Simulation summary

Ru(101̄1) with adsorbed RuO₄; detailed balance with unit sticking on optB88-vdW//rev-vdW-DF2 (remark: the same calculation in rev-vdW-DF2 missed its lab check on binding energies; some starts fell apart, so it may be short-lived); log₁₀ of the desorption rate coefficient in s⁻¹ at 200 °C: -48.7; log₁₀ of the desorption rate coefficient in s⁻¹ at 300 °C: -37.3; log₁₀ of the desorption rate coefficient in s⁻¹ at 400 °C: -29.4
O vacancy near where Al₂O₃ meets the (0001) face of 4H-SiC, 2.9 Å into the amorphous Al2O3 from interface 1, the Si face, (0001), of 4H-SiC against Al2O3, at a site bonded to 3 Al, Fermi level at the VBM of 4H-SiC, against O2 molecules; HSE (remark: one site in one model; includes a wider rearrangement of the stack; not converged with the cell's size; a lower structure may be missing; not checked against measurements); formation energy of the +2 charge state: 2.54 eV
bare W(110), reaction HfCp(NMe2)3 → C11H22HfN3* + H* (by C-H scission; HfCp(NMe2)3 = (cyclopentadienyl)tris(dimethylamido)hafnium) at a full inhibitor layer of benzaldehyde (bound by benzaldehyde → C7H5O* + ½ H2; 2.0 per nm²), 1.48 nm² cell; rev-vdW-DF2//r2SCAN+rVV10 (remark: not checked against measurements; a product has no bond to the surface, and might desorb); adsorbed-product state energy with respect to the isolated reactants: -0.47 eV
BH₃* → BH₂* + H* on Mo(110); harmonic transition-state theory on RPBE//rev-vdW-DF2; log₁₀ of the forward rate constant k_f (s⁻¹) at 200 °C: 10.6; log₁₀ of the forward rate constant k_f (s⁻¹) at 300 °C: 11.1; log₁₀ of the forward rate constant k_f (s⁻¹) at 400 °C: 11.5; log10(k_rev/s⁻¹) at 300 °C, per site at unit coverages: 8.3; log10 of the reaction probability per incident gas molecule at 300 °C: 0.0
ligand redistribution Ga(CH₃)₃(g) + TiCl₄(g) → Ga(CH₃)₂Cl(g) + Ti(CH₃)Cl₃(g); r2SCAN-D4//ωB97X-D3(BJ) (remark: not checked against measurements; a lower saddle may exist); ΔH_TS (298 K, singlet, step 2 of 2, vs. separated reactants): 12.5 kJ/mol
Heusler GaNbNi₂, r2SCAN structure; HSE06 + Boltzmann transport with a constant mean free path (remark: not checked against measurements; the lattice has imaginary phonons at 295 K in one or more functionals); three-axis-averaged transverse orbital Δρ/ρ(0) at Bℓ = 100 T nm (ℓ the mean free path): 0.66 %; three-axis-averaged transverse orbital Δρ/ρ(0) at Bℓ = 1000 T nm (ℓ the mean free path): 38 %; relative resistivity change from orbital motion in a longitudinal magnetic field, averaged over three axes at Bℓ = 100 T nm: 0.21 %; relative resistivity change from orbital motion in a longitudinal magnetic field, averaged over three axes at Bℓ = 1000 T nm: 3.9 %
dissociation of TeOF⁻ into TeO and F⁻ in the gas phase; ωB97M-V//ωB97X-D3(BJ) (remark: not checked against measurements); dissociation energy D_0: 2.34 eV
vacuum-separated HfO₂ (010) slab containing 6 cation planes and constructed from the non-centrosymmetric orthorhombic structure (space group Pca2_1), polar axis c, with 2 H2O taken up on each face per 26 Å² cell; r2SCAN+rVV10 (remark: the same calculation in HSE06 missed its lab check; sensitive to the arrangement of H; the k-mesh can miss a band edge); ionisation potential from the bulk valence band maximum averaged over the two faces: 7.26 eV
gas-phase ion-pair formation e⁻ + MoOCl(NMe2) → MoCl(NMe2)⁺ + O⁻ + e⁻; r2SCAN-D4//ωB97X-D3(BJ) (remark: not checked against measurements; a ground state's spin is unsure); E_th (thermochemical, 0 K): 11.94 eV
α-quartz SiO2 (P3221), Al on Si's site, charge +1, spin 1, about C2 symmetry, nucleus: O with 1 Si at 1.60 Å and 1 Al at 1.67 Å, 2.79 Å from the atom with the most spin, mean of 2 alike; DD-PBE0 on HSE06 geometries (remark: HSE06, which gave the structure, may spread the hole too far); isotropic ¹⁷O HFCC: -3.39 MHz; oxygen-17 anisotropic hyperfine constant b, defined by A∥ = a + 2b: -3.22 MHz; nuclear quadrupole coupling constant of ¹⁷O: -3.70 MHz; Voronoi atomic spin population ρ: 0.054 electrons
the gas-phase ion-pair formation e⁻ + PbOF2 → PbOF⁺ + F⁻ + e⁻; CCSD(T)//ωB97X-D3(BJ) (remark: not checked against measurements; a ground state's spin is unsure); E_th (thermochemical, 0 K): 8.84 eV
bond scission in MoO(NH₃)(OH)* to give MoO(NH₃)* and OH* on a β-Mo₂N(001) slab terminated by Mo and N atoms; harmonic transition-state theory on RPBE//rev-vdW-DF2; log₁₀ of the forward rate constant k_f (s⁻¹) at 200 °C: 1.6; log₁₀ of the forward rate constant k_f (s⁻¹) at 300 °C: 3.4; log₁₀ of the forward rate constant k_f (s⁻¹) at 400 °C: 4.8; log10(k_rev/s⁻¹) at 300 °C, per site at unit coverages: 12.4
bare monoclinic ZrO2(-111), C atom (bonded to 3 H and N; one of 2 alike) of intact adsorbed SiMe3(NMe2), coverage 0.75 per nm²; HSE06 ΔSCF on r2SCAN+rVV10 geometries (remark: not checked against measurements); ΔBE(C 1s) vs. C bonded to 3 H and 1 N in Me3SiNMe2(g): -0.46 eV
0.25 ML O(fcc)/Ir(111)-(2×2), C atom (bonded to H and 2 C, and to Ir of the surface) of intact adsorbed acetylacetone (enol), coverage 0.98 per nm²; RPBE ΔSCF on r2SCAN+rVV10 geometries (remark: not checked against measurements; a bond of the surface opens); core-level C 1s binding-energy shift (relative to C bonded to H and 2 C in gaseous Hacac, after adding the adsorbate-free surface's work function): -1.13 eV
amorphous InGaZnO₄ quenched at 270 K/ps, O atom (bonded to 1 In, 1 Ga and 2 Zn; to 1 In, 1 Ga and 1 Zn without the defect; 3.95 Å from the defect) at an O vacancy holding one H (charge +1; as H on metal; the missing O was bonded to 1 In, 1 Ga and 2 Zn; nearest metals Ga at 1.9 Å, Zn at 2.0 Å, In at 2.1 Å, Zn at 2.6 Å and Ga at 3.5 Å); HSE06 on r2SCAN geometries (remark: such values missed their lab check; a learned potential made the glass); C_Q(¹⁷O): 1.45 MHz
amorphous 1:2:1 indium-gallium-zinc oxide, O atom (bonded to 1 In and 2 Ga; to 2 In and 2 Ga without the defect; 2.70 Å from the defect) at interstitial H (charge -1; as a hydroxyl; nearest metals Ga at 2.3 Å, In at 2.5 Å, Ga at 2.6 Å, In at 2.8 Å and Ga at 2.9 Å); r²SCAN (remark: such values missed their lab check; a learned potential made the glass; it may ionize in a larger cell; metals trap two of the electrons, and in HSE06 such forms are almost never as stable as charge +1; includes a lasting rearrangement of the glass); C_Q(¹⁷O): 4.97 MHz; η_Q: 0.33
beta-Si₃N₄ (P6₃/m), B_Si, charge 0, spin 1/2, about Cs symmetry, nucleus: Si with 4 N at 1.73 to 1.76 Å, 3.25 Å from the atom with the most spin, mean of 2 alike; PBEsol on HSE06 geometries; Voronoi atomic spin population ρ: 0.002 electrons
tetragonal (P42/nmc) ZrO2 with Ti on 6.25% of the cation sites, stress-free, one quasi-random Zr30Ti2O64 cell; DFT-LDA (remark: the same calculation in r2SCAN+rVV10 missed its lab check; the cell is held, and may deform if free); mean static dielectric constant at fixed strain: 42.8; minimum principal value of the static relative permittivity tensor at fixed strain: 21.9; intermediate principal value of the clamped static dielectric tensor: 49.6; maximum principal static dielectric constant, strain-clamped: 57.0
a-TiO₂ with a surface OH coverage of 4.1 per nm², reaction O-H* + butanal → O-(butanal·H)*, 1.46 nm² cell; r2SCAN+rVV10 (remark: one patch of a glass that a learned potential made); QTAIM charge of the reacting H atom at the transition state: 0.63 e; QTAIM charge of the reacting C atom at the transition state: 0.99 e
C (Fd3̄m), Re_C, charge -1; r²SCAN; off-centre shift of rhenium relative to the lattice site: 0.01 angstrom
In₂O₃ in the amorphous state, O atom (bonded to 3 In; to 4 In without the defect; 3.16 Å from the defect) at an O vacancy (charge +2; the missing O was bonded to 3 In; nearest metals In at 2.1 Å, In at 2.5 Å, In at 3.3 Å, In at 3.4 Å and In at 3.5 Å); r²SCAN (remark: not checked against measurements; a learned potential made the glass; includes a lasting rearrangement of the glass; without the cell's charged background, about 0.2 eV higher per unit of positive charge; with the core hole its sign may differ); initial-state O 1s core-level binding energy shift relative to the O average in the defect-free film: 0.61 eV; O 1s BE shift (initial state only, same atom, defective minus pristine): 0.27 eV
hexagonal wurtzite Ga₀.₆₇Sc₀.₃₃N(0001) slab between the N-terminated (111) surfaces of two TaN electrodes shorted together, 8 cation planes thick, ordered alloy with zigzag chains of the rarer cation, rock-salt TaN strained to fit the film, abrupt single-domain model; LDA on r2SCAN+rVV10 geometries (remark: not checked against measurements; the electrode is strained by up to 6.5%; an electrode reconstructed); out-of-plane electric field in the film (negative when opposite to the polarization): -1.8 MV/cm
freestanding HfO₂ membrane with (1̄11) faces and 6 cation layers, derived from the monoclinic P21/c polymorph, bare, doped with 1 La for Hf and 1 interstitial H per 44 Å² cell, dopants in the outermost cation layer; LDA on r2SCAN+rVV10 geometries (remark: the same calculation in r2SCAN+rVV10 missed its lab check); segregation energy relative to the film center (negative if favorable): -2.700 eV per La
coincidence interface of NiAl(110) with N-terminated wurtzite AlN(000-1), matched at 8:11 surface cells, rotated by 12.4°, AlN strained by 3.7% and -2.7%; RPBE (remark: the same calculation in r2SCAN missed its lab check; an idealized interface; the partner is strained, as a thick film wouldn't be; a lower structure may exist; depends a little on the partner's thickness); work of adhesion, W_ad: 2.77 J m-2